First-principles data

GGA-PBEsol gives trigonal ordered Mg₀.₂₅Hg₀.₅Zn₀.₂₅S (space group P3m1, no. 156) an a-axis length of 4.025 Å, a c lattice constant of 26.39 Å, a volumetric mass density of 5.554 g/cc and a mean nearest-neighbour distance of 2.438 Å. GGA-PBEsol predicts that rhombohedral ordered Hf₀.₅Zr₀.₅N (space group R-3m, no. 166) has an a-axis length of 3.192 Å, a c lattice constant of 15.74 Å, a volumetric mass density of 10.68 g/cc, a mean nearest-neighbour distance of 2.246 Å, a shortest N–neighbor distance in the first coordination shell of 2.230 Å and a longest N–neighbour distance in the first coordination sphere of 2.294 Å. GGA-PBEsol gives tetragonal BaCoFeAs₂ (space group I-4m2, no. 119) (biaxial ε_∥ = -1%, (001) plane) an a-axis length of 3.825 Å, a c lattice constant of 12.84 Å, a volumetric mass density of 7.103 g/cc, a mean nearest-neighbour distance of 2.502 Å, a shortest Ba–neighbor distance in the first coordination shell of 3.330 Å and a longest Ba–neighbour distance in the first coordination sphere of 3.825 Å. GGA-PBE predicts that monoclinic ordered Si₀.₅Ge₂.₅N₄ (space group Pm, no. 6) (biaxial ε_∥ = +2%, (001) plane) has an a-axis length of 8.229 Å, a length of lattice vector b of 3.153 Å, a c lattice constant of 8.024 Å, a volumetric mass density of 4.673 g/cc, a mean nearest-neighbour distance of 1.840 Å and a shortest Ge–neighbor distance in the first coordination shell of 1.852 Å. GGA-PBEsol gives rhombohedral PbSnTe₂ (space group R-3m, no. 166) an a-axis length of 4.490 Å, a c lattice constant of 22.04 Å, a volumetric mass density of 7.524 g/cc and a mean nearest-neighbour distance of 3.160 Å. GGA-PBE predicts that orthorhombic YMnNi (space group Pnma, no. 62) has an a-axis length of 6.704 Å, a length of lattice vector b of 4.135 Å and a c lattice constant of 7.752 Å. GGA-PBEsol predicts that tetragonal ordered BaZr₀.₅Ti₀.₅O₃ (space group P4/mmm, no. 123) has an a-axis length of 5.747 Å, a c lattice constant of 4.100 Å, a volumetric mass density of 6.251 g/cc, a mean nearest-neighbour distance of 2.173 Å, a shortest O–neighbor distance in the first coordination shell of 1.967 Å and a longest O–neighbour distance in the first coordination sphere of 2.097 Å. GGA-PBEsol gives rhombohedral BaB₂ZrO₆ (space group R-3, no. 148) (biaxial ε_∥ = +1%, (0001) plane) an a-axis length of 5.221 Å, a c lattice constant of 16.57 Å, a volumetric mass density of 4.408 g/cc, a mean nearest-neighbour distance of 1.592 Å, a shortest O–neighbor distance in the first coordination shell of 1.379 Å and a longest O–neighbour distance in the first coordination sphere of 1.379 Å.